Computed values

At the RPBE at r²SCAN's lattice level, B on Si's site next to Te on Si's site in diamond cubic Si (Fd-3m) (charge +1, C3v symmetry) shows a ⟨d(B–Si)⟩ (defect B, 3 neighbors, 64-site cell, 1 k-point) of 2.081 Å.